[PBEsol] Cu diffusion along the coincidence interface of Ru(0001) with Al-terminated α-Al2O3(0001), matched at 3:1 surface cells, rotated by 30°, Al2O3 strained by -1.6% and -1.6% (remark: the same calculation in r2SCAN missed its lab check; an idealized interface; the cell's two interfaces act on each other across the thin layer): energy of Cu in the substitutional position above its ground-state configuration there = 0.00 eV, energy of the Cu_Ru–V_Ru pair relative to the most stable Cu state there = 1.20 eV, energy difference between the Cu interstitial or interstitialcy and the most stable state of Cu there = 2.71 eV
[PBEsol] Cu diffusion along the Σ13 (510)[001] symmetric tilt grain boundary in fcc Al (remark: the same calculation in r2SCAN missed its lab check): energy of Cu in the substitutional position above its ground-state configuration there = 0.00 eV, energy of the Cu_Al–V_Al pair relative to the most stable Cu state there = 0.22 eV, energy difference between the Cu interstitial or interstitialcy and the most stable state of Cu there = 0.10 eV